As measured, GaN (P63mc) has a density of 6.1 g/cm³ (298 K). We ran PBE on B1 GaN and found that its crystallographic density Dx is 7.149 g/cm3, its mean NN distance is 2.134 Å, its a-axis lattice constant is 4.269 Å and its ⟨d⟩ from the Ga site to its 6 NNs is 2.134 Å.
When a sheet of BiSbS3 (on the lattice of BiSbSe3) is calculated with PBEsol, the mean NN distance is 2.750 Å, the thickness d from the bottommost to the topmost atom is 6.297 Å and the average distance from the S site to its first coordination shell is 2.823 Å.
When GeHf5N8 [Pm] is calculated with PBE (remark: doubtful), the mh* (harmonic average over directions) is 1.677 m0.
We ran PET-MAD-S 1.6 (machine-learned potential) on ScTaC2 [P63/mmc] and found that its volume per atom is 12 Å^3/atom.
We ran rev-vdW-DF2 on PbSnO2 [P4mm] (+0.5% uniaxial strain along [110]) and found that its volume per atom is 19 Å^3/atom.
We ran PET-OMat-S (machine-learned potential) on TiPtSi [F-43m] (keeping the TiNiSi lattice) and found that its bulk modulus K is 336 GPa.
When Au5Ag3Sn8 [P-3m1] is calculated with PET-OMat-S (machine-learned potential), the elastic stiffness c44 is 20.10 GPa, the Voigt-Reuss-Hill Poisson ratio ν_VRH is 0.393, the polycrystalline longitudinal sound velocity is 2.933 km s⁻¹, the aggregate shear-wave velocity VS is 1.233 km s⁻¹ and the θD from the mean sound velocity is 143.9 K.
We ran SevenNet-0 (machine-learned potential) on Hf2SSeTe2 [C2/m] and found that its bulk modulus K is 27 GPa.